First-principles data

We ran WC on a (001)-oriented tetragonal CdAs2 surface (P41212) (20.6 Å thick layer) and found that its ionization energy is 4.48 eV.
When a freestanding sheet of tetragonal ThOPo (P4/nmm) (thickness of 2 layers) is calculated with HSE06+D3(BJ), the ionization energy is 5.39 eV.
We ran r2SCAN+SOC on the (101) surface of ThP2S6 (P42/m) (11.3 Å film) and found that its ionization energy is 6.61 eV.
When a (010)-oriented monoclinic BaCuBiSe3 surface (P21/m) (4.2 Å thick layer) is calculated with N12, the ionization energy is 4.12 eV.
We ran PBEsol+D3 on a (100)-oriented matlockite-type BaFI surface (P4/nmm) (4.6 Å thick layer) and found that its ionization energy is 6.19 eV.
We ran rVV10 on a slab model of the (001) surface of RbNaMgO2 (≈9-Å-thick layer, indices in the ordered crystal's lattice basis) and found that its ionization energy is 3.67 eV.
When a (100)-oriented orthorhombic LiCaBi surface (Pnma) (11.5 Å thick layer) is calculated with DFT-PBEsol (remark: doubtful: the cell's symmetry or starting geometry may have kept it from a lower structure), the ionization energy is 3.39 eV.
When the (11-20) surface of CsClF6 (R-3m) (8.6 Å film) is calculated with SG4, the ionization energy is 7.56 eV.
When a (110)-oriented cubic SrCaSn surface (F-43m) (8.2 Å thick layer) is calculated with WC, the ionization energy is 3.28 eV.
When the (100) surface of BiBO3 (P21/c) (12.4 Å film) is calculated with PBEsol+D3(BJ), the ionization energy is 5.74 eV.
We ran DFT (LDA) on the (111) surface of Mg2C (Fm-3m) (12.5 Å film) and found that its ionization energy is 2.80 eV.
When a (11-20)-oriented trigonal CsScCdBr6 surface (P312) (10.5 Å thick layer) is calculated with HISS, the ionization energy is 8.09 eV.